First-principles data

When HgRu(SO4)2 (space group P-1) is calculated with r²SCAN, the net moment is 0.00 μB per atom.
When monoclinic Np2UCa3N6 (space group C2/m, #12) is calculated with r²SCAN, the net moment is 0.67 μB per atom.